manganese hexafluorotitanate (MnTiF₆) (space group Fm3̄m, cubic), under biaxial strain of -1.5% in the (111) plane
functional: DFT (PBEsol)
net magnetic moment μ: 0.62 μB per atom

Ca₂FeRh₃ (space group R3̄m, rhombohedral)
functional: SevenNet-0 (machine-learned potential)
remark: not the ground state
elastic constant C44: 22.19 GPa
highest zone-center phonon frequency of the computed cell: 238.0 cm⁻¹
ν_H: 0.365
polycrystalline longitudinal sound velocity: 4.290 km s⁻¹
transverse sound velocity v_t of the polycrystalline aggregate: 1.981 km s⁻¹
Debye temperature Θ_D from the average sound velocity: 255.0 K

Mo₃Pt₁₂Al (space group P4/mmm, tetragonal), using the Cr₃Pt₁₂Al cell parameters
functional: HISS
calculated energy gap: 0.00 eV

La₃PdGa₅ (space group P6̄2m, hexagonal)
functional: PET-OMat-S (machine-learned potential)
cell volume per atom: 22.9 Å3/atom

In2Ga3P4Sb (space group Cm)
functional: PET-MAD-S 1.6 (machine-learned potential)
formation enthalpy: -0.37 eV per atom

Zr₄C₃ (space group R3̄m, rhombohedral)
functional: DFT (r2SCAN)
elastic constant C33: 298.4 GPa
elastic constant C44: 57.27 GPa
ν_H: 0.253
polycrystalline longitudinal sound velocity: 6.776 km s⁻¹
transverse sound velocity v_t of the polycrystalline aggregate: 3.896 km s⁻¹
Debye temperature Θ_D from the average sound velocity: 522.7 K

Bi3SbSeTe5 (space group R3m), +1% biaxial strain in the (0001) plane
functional: HSE06+D3
cell volume per atom: 33.2 Å3/atom

BeCd5S4Te2 (space group P3m1)
functional: PBEsol+D3(BJ)
cell volume per atom: 24.8 Å3/atom